compound; space group; theory; excess enthalpy over a mechanical mixture of P-4m2 CdZnTe2 and P-4m2 CdZnSe2 [meV atom⁻¹]
CdZnTeSe; Pmm2, orthorhombic; MACE-MPA-0+D3(BJ) (machine-learned potential); 18.56